Simulation summary

## InGaZnO4 (amorphous, low density, 5.24 g/cm³), O atom (bonded to 1 Ga and 2 Zn; 3.40 Å from the defect) at an O vacancy holding one H (charge -1; as H on metal; the missing O was bonded to 2 Ga and 2 Zn; nearest metals Ga at 1.8 Å, Zn at 2.5 Å, Ga at 2.9 Å, In at 3.3 Å and Zn at 3.5 Å)
DFT-r2SCAN results
remark: such values missed their lab check; a learned potential made the glass; it may ionize in a larger cell; metals trap two of the electrons, and in HSE06 such forms are almost never as stable as charge +1; includes a lasting rearrangement of the glass; the sign means little, as η is near 1
quadrupole coupling C_Q of ¹⁷O: -3.27 MHz
field-gradient asymmetry η: 0.98